- Cu (space group Fm-3m), adsorbed atomic N on the (111) surface, unreconstructed, with the A step (close-packed, with a square microfacet), on the vicinal (557) surface with terraces 12.4 Å wide, one N per 7.6 Å of step: r2SCAN+rVV10 on rescaled PBEsol geometries (remark: not checked against measurements) binding energy to the step (from its best terrace site to its best step site, positive if it gathers at steps) 0.71 eV, change in the step energy per length (on moving the N from the terrace to the step) -94 meV/Å, log10 of the ratio of its best step site's occupancy to its best terrace site's (dilute Boltzmann estimate at 25 °C) 12.0, log10 of the ratio of its best step site's occupancy to its best terrace site's (dilute Boltzmann estimate at 200 °C) 7.6, log10 of the ratio of its best step site's occupancy to its best terrace site's (dilute Boltzmann estimate at 400 °C) 5.3
- Ru (space group P63/mmc), solute Mo on the (0001) surface, unreconstructed, with the A step (close-packed, with a square microfacet), on the vicinal (01-19) surface with terraces 10.5 Å wide on average, between A and B steps in turn, one Mo per 8.1 Å of step: PBEsol (remark: not checked against measurements) binding energy to the step (from its best terrace site to its best step site, positive if it gathers at steps) 0.16 eV, change in the step energy per length (on moving the Mo from the terrace to the step) -19 meV/Å, log10 of the ratio of its best step site's occupancy to its best terrace site's (dilute Boltzmann estimate at 25 °C) 2.6, log10 of the ratio of its best step site's occupancy to its best terrace site's (dilute Boltzmann estimate at 200 °C) 1.7, log10 of the ratio of its best step site's occupancy to its best terrace site's (dilute Boltzmann estimate at 400 °C) 1.2
- cubic Mo (space group Im-3m), Mn solute atom at the (110) surface, (5 4 -1) vicinal without reconstruction, 11.5 Å wide terraces separated by steps running along [1-11], Mn–Mn spacing 8.1 Å parallel to the steps: PBEsol (remark: not checked against measurements) binding energy to the step (from its best terrace site to its best step site, positive if it gathers at steps) 0.18 eV, change in the step energy per length (on moving the Mn from the terrace to the step) -22 meV/Å, log10 of the ratio of its best step site's occupancy to its best terrace site's (dilute Boltzmann estimate at 25 °C) 3.0, log10 of the ratio of its best step site's occupancy to its best terrace site's (dilute Boltzmann estimate at 200 °C) 1.9, log10 of the ratio of its best step site's occupancy to its best terrace site's (dilute Boltzmann estimate at 400 °C) 1.3